Within N12, F6 Ge1 Sr1 (space group Fm-3m) (remark: doubtful: it includes the strain energy of another functional's geometry) is found to have a formation energy of -3.2 eV/atom.